First-principles data

Q: What does r2SCAN+rVV10 give for BiI₆Ir [C2, no. 5]?
A: The nearest neighbours (Ir–I) is 2.69 Å and the nearest neighbours (Bi–I) is 3.05 Å.